First-principles data

Al13V (C2/m, No. 12) | r2SCAN meta-GGA (remark: metallic, and in good metals electrons carry most of the heat) | K/G: 2.41 | longitudinal wave speed c_L: 7.05 km s⁻¹ | transverse speed of sound: 3.65 km s⁻¹ | Debye velocity: 4.08 km s⁻¹ | Debye temperature θ_D: 482 K | minimum lattice thermal conductivity: 1.3 W/(m·K)
AgRh4Sn3Sr2 (P-4m2, No. 115), 119Sn Mössbauer spectroscopy | r2SCAN meta-GGA | average Mössbauer isomer shift (IS) referenced to CaSnO3 or SnO2: 1.75 mm/s
Ac2CuOsO8 (P-1) | r2SCAN shifted to the HSE06 gap | n_∞: 3.50 | electronic dielectric constant: 12.3 | n(589 nm): 2.77 | optical anisotropy Δn in the long-wavelength limit: 1.877 | birefringence Δn at 589 nm: 1.022 | energy at which direct absorption first reaches 1 per micrometre: 1.01 eV
Cu3Mg4Pd (P4/mmm, No. 123) | r2SCAN meta-GGA | resistivity–mean free path product along the worst axis: 9.87 ×10⁻¹⁶ Ω m²
Ca4MgAg (F-43m) | r2SCAN meta-GGA | bulk modulus B_0: 26 GPa
AlPt5Sn (P4/mmm, No. 123) | r2SCAN meta-GGA | avg. Im ε_inter for λ from 800 to 2500 nm: 36
C8H13NO5S (Cmc21) | r2SCAN+rVV10 | per-atom electron population of the occupied C(2p) states: 2.5 | C 2p-band center vs. VBM (occupied states): -6.12 eV | per-atom electron population of the occupied H(1s) states: 0.6 | H 1s-band center vs. VBM (occupied states): -5.89 eV | per-atom electron population of the occupied O(2p) states: 4.5 | O 2p-band center vs. VBM (occupied states): -4.51 eV
CuLaSi3Sr (Fmmm, No. 69) | r2SCAN meta-GGA | bulk modulus B_0: 79 GPa